{"compound": "WCo2Ir4Ga", "space_group": "P4/mmm", "system": "no spin", "method": "r²SCAN", "E_form [eV per atom]": -0.2}
{"compound": "TlCrCl3", "space_group": "C2/c", "method": "r2SCAN+U", "magnetization M [μB per atom]": 0.0}
{"compound": "CdClS2Sb", "space_group": "Pnma, #62", "method": "a fit to the RPA's screening (on r2SCAN's bands)", "screening parameter [Å⁻¹]": 1.26}
{"compound": "SrCa2MoO6", "space_group": "P21/c", "method": "r²SCAN", "E_form [eV per atom]": -2.9}
{"compound": "Mn2O6W", "space_group": "P312, #149", "method": "r2SCAN+U", "E_form [eV per atom]": -2.1}
{"compound": "Ba3Fe2NiO9", "space_group": "P63mc, #186", "method": "r²SCAN", "mean atomic volume [Å³/atom]": 13}
{"compound": "perovskite KO3U", "method": "r²SCAN", "magnetization M [μB per atom]": 0.0}
{"compound": "MoPo2", "space_group": "P63/mmc", "method": "r2SCAN+D4", "calculated direct band gap [eV]": 0.93}
{"compound": "CsF6GaTl2", "space_group": "P21/c, #14", "method": "HSE", "magnetization M [μB per atom]": 0.0}
{"compound": "CaMnO(AsO4)", "space_group": "C2/c", "method": "r2SCAN+U", "E_form [eV per atom]": -2.3}
{"compound": "RhSnTa", "space_group": "P-62m, #189", "method": "r2SCAN+rVV10", "E_form [eV per atom]": -0.3}
{"compound": "La3MgN", "space_group": "Pm-3m, #221", "method": "r²SCAN", "magnetization M [μB per atom]": 0.0}